Computed values

According to r²SCAN, YNi12 [I4/mmm] has a magnetic moment at the Y site of -0.10 μ_B. At the r²SCAN level, strontium scandium tin oxide (Sr2ScSnO6) [Fm-3m] shows a magnetic moment at the O site of 0.17 μ_B. At the r²SCAN level, radium rhodium fluoride (RaRhF6) [R-3m] shows a magnetic moment at the Rh site of 0.58 μ_B. At the r²SCAN level, C15 Laves phase Rh2Ce shows a magnetic moment at the Ce site of 0.78 μ_B and a magnetic moment at the Rh site of -0.06 μ_B.